NbSiC$_2$ [P3m1, trigonal] | GGA-PBE (remark: doubtful: it includes the strain energy of another functional's geometry) | E$_f$ 0.1 eV per atom
Na$_2$ClI [R-3m, rhombohedral], on the lattice of Ag2ClI | GGA-PBE | mean nearest-neighbour distance 2.890 Å | average nearest-neighbor distance at the 6-coordinate Na site 2.953 Å